compound  symmetry  case  theory  remark  result
the reaction CH3CCH* → CH3CC* + H* on Si-terminated IrSi(011) (axes b < a < c)  -  -  r2SCAN+rVV10//rev-vdW-DF2  not checked against measurements  reaction energy at infinite separation of the adsorbed species 0.38 eV
gas-phase reaction Zn(C$_{2}$H$_{5}$)$_{2}$ + N$_{2}$H$_{4}$ → Zn(NH$_{2}$NH)(C$_{2}$H$_{5}$) + C$_{2}$H$_{6}$  -  -  transition-state theory with Eckart tunneling on PBE0-D3(BJ)//ωB97X-D3(BJ)  the same calculation in ωB97M-V missed its lab check on rates  decadic logarithm of the reaction rate constant in cm³ per molecule per second at 100 °C in the high-pressure limit -26.0; decadic logarithm of the reaction rate constant in cm³ per molecule per second at 200 °C in the high-pressure limit -23.7; decadic logarithm of the reaction rate constant in cm³ per molecule per second at 300 °C in the high-pressure limit -22.1; decadic logarithm of the reaction rate constant in cm³ per molecule per second at 400 °C in the high-pressure limit -20.9
bare TiN(100)  -  reaction MoO2Cl2 → MoO2Cl* + Cl* at a full inhibitor layer of ethanethiol (bound by EtSH → C2H5S* + ½ H2; 5.0 per nm²), less one molecule per cell,, 1.78 nm² cell, gas at 10 Pa  transition-state theory on optB88-vdW//r2SCAN+rVV10  not checked against measurements; from a constrained structure, not a true saddle; its electronic state is in doubt; other bonds change too; the inhibitors move aside, over an unknown barrier; the product can fall back, so it assumes a further step that takes 1 s; with estimated vibrations  log10(net TOF / s⁻¹) at 250 °C, without competing reactions -0.2; log10(net TOF / s⁻¹) at 400 °C, without competing reactions 0.1; log10(net TOF / s⁻¹) at 550 °C, without competing reactions 0.3
adsorbate-free monoclinic HfO$_{2}$(-111) surface  -  ordered monolayer of the alcohol C4H10O (R-OH → RO* + H*, R = butyl, H* on a surface anion), coverage 4.58 molecules nm⁻², 2 per surface cell  rev-vdW-DF2  this kind of calculation missed its lab check; such tilts were far too large; protons moved, so the layer isn't quite the equation's product  mean polar angle of the tail axes w.r.t. the surface normal 35 degrees
Al(N(CH$_{3}$)$_{2}$)2(Cp)* → Al(N(CH$_{3}$)$_{2}$)(Cp)* + N(CH$_{3}$)$_{2}$* on the Al/Co-terminated CoAl(110) surface  -  -  r2SCAN+rVV10//rev-vdW-DF2  the same calculation in rev-vdW-DF2 missed its lab check; the program warned about an electronic state; the slab's lower magnetic state isn't used  activation barrier relative to the adsorbed reactant 0.72 eV
gas-phase dissociative electron attachment e⁻ + AlH2(NEtMe2) → AlH(NEtMe2)⁻ (as loosely held pieces) + H  -  -  B2GP-PLYP-D3(BJ)//ωB97X-D3(BJ)  not checked against measurements  0 K thermochemical threshold energy 2.92 eV
scandium trialuminide  No. 221  unsupported nanowire of diameter 1.68 nm with its axis along [111], made, 92 atoms per unit cell, composition Al$_{69}$Sc$_{23}$, T = 300 K, transport along the wire axis  r2SCAN  not checked against measurements; the k-mesh may miscount a channel  ballistic conductance at E − E$_{F}$ = -0.2 eV 6.46 G₀; ballistic conductance at E − E$_{F}$ = -0.1 eV 5.72 G₀; ballistic conductance at E − E$_{F}$ = +0.1 eV 5.45 G₀; ballistic conductance at E − E$_{F}$ = +0.2 eV 5.45 G₀
silicon carbide  No. 186  Zr occupying the Si lattice site at a (4,4)-type quadruple Shockley fault lying in the (0001) plane, 4H stacking, Zhdanov numbers ordered toward the Si-polar face, net charge 0, vs. its bulk k site  PBEsol on rescaled r2SCAN geometries (VASP)  not checked against measurements  relative defect energy ΔE at a hexagonal (h) site 0.9 Å from the fault mid-plane towards the anion-polar face 0.220 eV; E$_{seg}$ (cubic stacking, 1.6 Å from the fault midplane toward the cation face) 0.011 eV
gaseous diethyl sulfide (Et2S)  -  S atom (bonded to 2 C), isolated gas-phase molecule  r2SCAN ΔSCF on r2SCAN+rVV10 geometries  -  binding energy E$_{b}$ of the sulfur 2p3/2 level with respect to the vacuum level on a scale anchored to one measured peak 168.44 eV; S 2p3/2 CLS relative to S coordinated to 2 H in an isolated H$_{2}$S molecule -1.76 eV; ΔBE_initial(S 2p3/2) vs. S bonded to 2 H in H$_{2}$S(g) -0.74 eV; final-state contribution to the S 2p3/2 core-level shift relative to S bonded to 2 H in gas-phase H$_{2}$S -1.02 eV
clean Co(0001) surface  -  bis(ethylcyclopentadienyl)ruthenium adsorbed on a full inhibitor layer of butanethiol (bound by BuSH → C4H9S* + ½ H2; 6.1 per nm²), less one molecule per cell,, 1.47 nm² surface unit cell  r2SCAN+rVV10  not checked against measurements  E$_{ads}$ of the molecule (negative = bound) -0.58 eV
gaseous Rh(OH)  -  name: hydroxorhodium  B2GP-PLYP-D3(BJ)//ωB97X-D3(BJ)  not checked against measurements  vertical ionization energy 8.51 eV
rhodium metal  No. 225  free-standing (111) slab, 0.66 nm thick,, 3-atomic-layer slab, ordered Cl adsorption on the top side at 8 × 10¹⁴ atoms/cm², conduction along [10-1] at 300 K, site-projected within atomic spheres  r2SCAN  the adsorbed atoms are so close that they probably repel and overlap  ballistic conductance projected onto the Cl adsorbate, normalized to the total 2.7 %; G$_{layer}$/G$_{total}$ (ballistic, layer 1 from the top) 30.1 %; G$_{layer}$/G$_{total}$ (ballistic, layer 2 from the top) 34.0 %; G$_{layer}$/G$_{total}$ (ballistic, layer 3 from the top) 33.2 %